Computed values

At the DFT-HSE06 level, a Ba-on-La substitution in LaO$_2$ [No. 71] (1 in 10) shows a theoretical widest gap near the Fermi level of 4.245 eV, a theoretical gap between filled and empty levels of 0.000 eV and a largest spin moment on one atom of 0.084 μB.